AlBiSe [P2₁/m], +2.4% strain along the [010] axis, no transverse cell relaxation
functional: HSE06+D3(BJ)
computed min. direct gap: 1.210 eV
total energy per atom referenced to zero strain: 3.990 meV/atom
applied uniaxial stress (σ > 0 for tension): 1.894 GPa

ordered Hg₀.₇₅Zn₀.₂₅Te [Amm2], at 2 GPa
functional: HSE06 hybrid DFT
computed min. direct gap: 0.491 eV

Br₄CuIn [I4̄]
functional: SCAN0
computed min. direct gap: 3.533 eV

Be₂CdS₂Se [Cmc2₁]
functional: B3PW91
computed min. direct gap: 4.029 eV

CaHgI₂ [R3̄m]
functional: r2SCANh
computed min. direct gap: 4.287 eV

Mg₂S₃SeZn₂ [P3m1], ε_[112̄0] = +2%, uniaxial
functional: HSE06 hybrid DFT
computed min. direct gap: 2.867 eV
total energy per atom referenced to zero strain: 1.842 meV/atom
applied uniaxial stress (σ > 0 for tension): 1.323 GPa

AlInMgSe₄ [I4̄], +0.5% equibiaxial strain in (110)
functional: GGA-PBEsol
computed min. direct gap: 1.811 eV

CdS₄Se₂Zn₅ [P3m1]
functional: HSE06 hybrid DFT
computed min. direct gap: 1.858 eV
harmonic mean of the directional hole effective masses: 0.489 m_0